We ran r²SCAN on tetragonal FeCo₄Al₃ intermetallic in P4/mmm, No. 123 and found that its density is 6.79 g/cm³, its energy above the lowest-energy combination of other phases is 21 meV atom⁻¹, its energy of cohesion is 4.74 eV/atom and its total DOS at the Fermi energy is 0.23 per eV per atom.
When monoclinic CaGa₂BiAs (calcium gallium bismuth arsenide) in P2₁/m, No. 11 is calculated with HSE06 with spin-orbit coupling, the signed inversion gap at the HSE06 level (positive if normal, negative if inverted) is -0.23 eV.
When SrNbO2 in R-3 is calculated with r²SCAN, the volume is 15 Å³ per atom.
When tetragonal BaCu₂O₃ (barium copper oxide) in I4₁/amd, No. 141 is calculated with HSE, the maximum on-site magnetic moment is 0.68 Bohr magnetons, the Js is 0.00 T and the lowest energy among non-FM spin configurations, referenced to FM is -17 meV per magnetic atom.
We ran r²SCAN on monoclinic Gd₂MoO₅ (gadolinium molybdenum oxide) in P2₁/c, No. 14 and found that its volume is 14 Å³ per atom.
We ran r²SCAN on monoclinic BaSrGa₂Se₅ (barium strontium gallium selenide) in C2/c, No. 15 and found that its heat of formation is -1.5 eV/atom.
We ran r2SCAN+U on Cs3FeI3Br2F in Pc and found that its density is 4.11 g/cm³ and its energy above the lowest-energy combination of other phases is 70 meV atom⁻¹.
We ran r²SCAN on Ba4CuO4 in P4/nmm and found that its density is 6.14 g/cm³, its energy above the lowest-energy combination of other phases is 30 meV atom⁻¹, its energy of cohesion is 5.02 eV/atom and its total DOS at the Fermi energy is 0.05 per eV per atom.
When trigonal Ta₃V₆MnSi₂ (tantalum vanadium manganese silicide) in P3m1, No. 156 (double counting: fixed, bands: r2scan, kelvin: 600) is calculated with r2SCAN+DMFT at 600 K with a fixed double counting, the spectral weight on magnetic ions normalised to the total at the poorer edge of the DMFT energy gap, assigned 0 if there is no gap or a broad band sets it is 0.00 %.
We ran r2SCAN+U+rVV10 on MgSbO(PO4) in C2/c and found that its computed Eg^dir is 3.85 eV.
When cubic Ta₄Fe₄Ru₄Al₃Sn in P-43m, No. 215 is calculated with r²SCAN (remark: the magnetic order is undecided), the net magnetization is 0.0 Bohr magnetons per atom.
We ran HSE on trigonal MgZnMo₂N₄ (magnesium zinc molybdenum nitride) in P-3m1, No. 164 and found that its computed Eg^dir is 2.59 eV.